DFT results

Q: What does r²SCAN with HSE06 band edges give for a gold vacancy (VAu) in Au3SnP7 in P21/m (Wyckoff position 2e (0.07, 0.25, 0.32), at the chemical potential limit most favorable to the defect)?
A: The defect formation energy of the 0 charge state for EF at the valence band edge is 0.62 eV and the defect formation energy of the -1 charge state for EF at the valence band edge is 0.63 eV.

Task: estimate the r²SCAN+rVV10 with HSE06 band edges result for substitutional antimony on the tellurium site (SbTe) in indium(III) telluride (In2Te3) in I41md (8b lattice site, (x, y, z) = (0, 0.24, 0.23), growth limit where this defect forms most easily).
Answer: defect formation energy of the +1 charge state for EF at the valence band edge 1.20 eV, defect formation energy of the 0 charge state for EF at the valence band edge 1.57 eV and defect formation energy of the -1 charge state for EF at the valence band edge 2.15 eV